Mg₄VO₅ (R3̄m)
functional: LDA+U
twist of the spin spiral, by the generalised Bloch theorem: 403 ° per nm

Zn₁₁Fe₂O₁₄ (R3m)
functional: LDA+U
twist of the spin spiral, by the generalised Bloch theorem: 373 ° per nm